Formula  Space group  System  Functional  Remark  Result
Sc2PdAg  No. 123  -  vdW-DF-cx  -  lowest q = 0 optical phonon frequency ν_opt (minus sign if imaginary) 91.65 cm^-1
HfRhNiCu  No. 47  (001) biaxial strain, ε = +1.6%  r2SCAN  -  lowest q = 0 optical phonon frequency ν_opt (minus sign if imaginary) 128.9 cm^-1
Ag2HfWO6  No. 148  with the lattice vectors of Na2HfWO6  HSE06  -  theoretical minimum direct band gap 3.174 eV
yttrium disulfide  No. 12  -  r²SCAN+D3(BJ)  -  theoretical Eg 2.21 eV
Zr3CuPd2Al3  No. 189  -  PBEsol  without LO-TO splitting  highest Γ-point phonon frequency 292 cm^-1
Hg3S2Se  No. 31  -  TASK  -  theoretical Eg 0.16 eV
CsKSb2SSe3  No. 1  (001) biaxial strain, ε = -1.5%  PBEsol  -  lowest q = 0 optical phonon frequency ν_opt (minus sign if imaginary) 25.02 cm^-1; one-third of the trace of the high-frequency dielectric tensor 6.039; isotropically averaged refractive index n(λ → ∞) 2.458
Na2CsNbO4  No. 121  (001) biaxial strain, ε = -1%  r2SCAN  without LO-TO splitting  highest Γ-point phonon frequency 812 cm^-1
Pt2Al3  No. 139  with the lattice vectors of Co2Al3  PET-OMat-S (machine-learned potential)  -  lowest q = 0 optical phonon frequency ν_opt (minus sign if imaginary) 93.16 cm^-1
FeAsTe  No. 14  -2% axial strain in the [010] direction  r2SCAN  -  lowest q = 0 optical phonon frequency ν_opt (minus sign if imaginary) 103.8 cm^-1
Sc6TaNbO2  No. 225  -  SevenNet-0 (machine-learned potential)  -  formation enthalpy -1.17 eV/atom
Ba2Ag2S2Se  C2/m  +3% biaxial strain in the (001) plane, other dimensions held  HSE06  without LO-TO splitting  highest Γ-point phonon frequency 204 cm^-1